Computed values

We ran GGA-PBEsol on normal spinel magnesium orthostannate (at 2.5 GPa) and found that its lattice constant a is 8.535 Å, its ρ_calc is 4.943 g/cm^3, its average nearest-neighbor distance ⟨dNN⟩ is 1.997 Å, its shortest O nearest-neighbour distance is 1.969 Å, its d_max from O to its first coordination shell is 2.066 Å and its relative volume change is -1.582 %. Experimentally, Mg2SnO4 (Fd-3m) at ambient pressure has a density of 4.74 g/cm³. Experimentally, Mg2SnO4 (H1_1 (spinel type), Fd-3m) at ambient pressure has a = 8.6 Å (diffraction).